Simulation summary

PBEsol on HSE06 geometries run on MgO (space group Fm-3m), N on O's site next to N on O's site, charge -1, spin 1/2, about D2h symmetry, nucleus: Mg with 1 N at 2.09 Å and 5 O at 2.12 to 2.14 Å, 2.09 Å from the atom with the most spin, mean of 4 alike (remark: the isotropic part lacks core polarization) finished: ²⁵Mg isotropic hyperfine coupling constant = 2.07 MHz, axial component b of the ²⁵Mg hyperfine tensor (A∥ = A_iso + 2b) = -0.12 MHz